Within ωB97M-V//ωB97X-D3(BJ), gaseous VMe (name: methylvanadium) is found to have a weight of V-centered 4s orbitals in the vertical-ionization hole orbital of 70 %, a weight of V-centered 3d orbitals in the vertical-ionization hole orbital of 26 % and a r_rms of the orbital vacated on vertical ionisation of 1.8 Å.